Computed values

DFT (r2SCAN) gives tetragonal LiNOZr (space group P4/mmm) a formation energy per atom of -2.29 eV atom⁻¹.

DFT (r2SCAN) gives Ag2TaNbO6 (space group C2/m) a formation energy per atom of -2.17 eV atom⁻¹.

r2SCAN+rVV10 predicts that InMo3Te3 (space group P63/m) has a formation energy per atom of -0.28 eV atom⁻¹.

DFT (r2SCAN) gives orthorhombic BLiO<sub>4</sub>Zn<sub>2</sub> (space group Pmc2<sub>1</sub>) a formation energy per atom of -2.08 eV atom⁻¹.

DFT (r2SCAN) gives rocksaline MgMoN<sub>2</sub> a formation energy per atom of -1.04 eV atom⁻¹.

DFT (r2SCAN) gives monoclinic Nd<sub>8</sub>O<sub>24</sub>S<sub>6</sub>Ti<sub>9</sub> (space group C2/m) a formation energy per atom of -3.23 eV atom⁻¹.

DFT (r2SCAN) predicts that BaPt3P4 (space group P6/mmm) has a formation energy per atom of -0.74 eV atom⁻¹.

DFT (r2SCAN) gives tetragonal Ag<sub>3</sub>Zr<sub>2</sub> (space group I4/mmm) (spin polarisation off) a formation energy per atom of 0.00 eV atom⁻¹.

DFT (r2SCAN) gives ScBe2B2C (space group I4/mmm) a formation energy per atom of -0.29 eV atom⁻¹.

DFT (r2SCAN) predicts that hexagonal Li<sub>2</sub>PtSi (space group P6<sub>3</sub>/mmc) has a formation energy per atom of -0.67 eV atom⁻¹.

r2SCAN+rVV10 gives tetragonal Ag<sub>3</sub>I<sub>4</sub>In<sub>3</sub>Te<sub>4</sub> (space group P-4) a formation energy per atom of -0.40 eV atom⁻¹.

DFT (r2SCAN) predicts that YMgNiAl3 (space group Cmcm) has a formation energy per atom of -0.53 eV atom⁻¹.

hybrid DFT (HSE06) predicts that tetragonal BeCaHP (space group P4/nmm) has a formation energy per atom of -0.78 eV atom⁻¹.

DFT-PBE gives orthorhombic Cs<sub>4</sub>PbSe<sub>3</sub> (space group Amm2) a formation energy per atom of -0.91 eV atom⁻¹.

DFT-PBE predicts that hexagonal ordered Rb<sub>0.5</sub>K<sub>0.25</sub>Na<sub>0.25</sub>Te (space group P-6m2) has a formation energy per atom of -0.79 eV atom⁻¹.

DFT (LDA) predicts that rhombohedral SSeTa (space group R3m) has a formation energy per atom of -1.00 eV atom⁻¹.

DFT (r2SCAN) gives rhombohedral Po<sub>2</sub>ScTl (space group R-3m) a formation energy per atom of -0.85 eV atom⁻¹.

DFT (r2SCAN) gives rhombohedral AlKO<sub>8</sub>S<sub>2</sub> (space group R-3) a formation energy per atom of -2.06 eV atom⁻¹.

r2SCAN+rVV10 gives defect stannite In<sub>2</sub>Se<sub>4</sub>Zn (space group I-42m) a formation energy per atom of -0.74 eV atom⁻¹.

r2SCAN+rVV10 predicts that NaF (space group P42/mcm) has a formation energy per atom of -2.94 eV atom⁻¹. When NaF (villiaumite, Fm-3m) is measured, the formation enthalpy is -137.1 kcal/mol.

DFT-PBEsol predicts that Cs2YAcS4 (space group P2/m) has a formation energy per atom of -1.88 eV atom⁻¹.

r2SCAN+rVV10 predicts that trigonal CeLi<sub>2</sub>N<sub>2</sub> (space group P-3m1) has a formation energy per atom of -1.15 eV atom⁻¹.

DFT (r2SCAN) gives Nb6Cu5Ga2 (space group P212121) a formation energy per atom of -0.17 eV atom⁻¹.

DFT (r2SCAN) gives KBH4 (space group R3m) a formation energy per atom of -0.43 eV atom⁻¹. In the lab, KBH4 (Fm-3m) shows a formation enthalpy of -227.4 kJ/mol (298 K).

DFT-PBE gives tetragonal CaOs<sub>2</sub>Si<sub>2</sub>Y (space group P4mm) a formation energy per atom of -0.55 eV atom⁻¹.

r2SCAN+rVV10 gives rhombohedral HKSe (space group R3m) a formation energy per atom of -0.82 eV atom⁻¹. Experiment gives HKSe (R-3m) a formation enthalpy of -35.9 kcal/mol (298 K).

DFT (r2SCAN) predicts that tetragonal AsMn<sub>2</sub>SeTl (space group I4mm) has a formation energy per atom of -0.57 eV atom⁻¹.

vdW-DF3-opt2 gives orthorhombic BrOSc (space group Pmmn) a formation energy per atom of -2.92 eV atom⁻¹.

DFT (r2SCAN) gives tetragonal HLiO (space group I-42d) a formation energy per atom of -1.57 eV atom⁻¹. Measurements on HLiO (tetragonal, P4/nmm) find a formation enthalpy of -487.2 kJ/mol (298 K).

DFT (r2SCAN) predicts that Cr2B (space group Fddd) has a formation energy per atom of -0.22 eV atom⁻¹.

DFT (r2SCAN) gives Sc3AgBe3Si2 (space group P-62m) a formation energy per atom of -0.48 eV atom⁻¹.

r2SCAN+rVV10 gives orthorhombic KMoNO<sub>2</sub> (space group Pbcm) a formation energy per atom of -1.66 eV atom⁻¹.